Calculated properties

Within HSE06 hybrid DFT, Cd2GeO6Ti (space group #148) is found to have a net moment of 0.00 μB per atom.

Within r²SCAN+rVV10, MgTe (space group #216) is found to have a shear modulus of 13 GPa and a Young's modulus of 35 GPa.

CsW2ReSe3 (space group P21/m) was studied in DFT (PBE), where its energy of formation equals -0.46 eV per atom.

NdMnReO6 (space group P312) was studied in r²SCAN+U (remark: 4f moments left out), where its net moment equals 0.56 μB per atom.

Within r²SCAN+U, F4Fe (space group #64) is found to have a density of 3.49 g/cm³ and an energy above competing phases of 42 meV/atom.

Within r2SCAN meta-GGA, Al2CoNi3 (space group #164) is found to have a net moment of 0.00 μB per atom.

Within r²SCAN linear response, Monte Carlo, Ca3O6Rh (space group #167) (transition: Néel) is found to have a Néel temperature by linear response of 78 K.

Co2NaO4 (space group #59) was studied in r2SCAN meta-GGA, where its density equals 4.60 g/cm³, its energy above competing phases equals 22 meV/atom, its cohesive energy equals 4.56 eV/atom and its states at Fermi level equals 0.27 per eV per atom.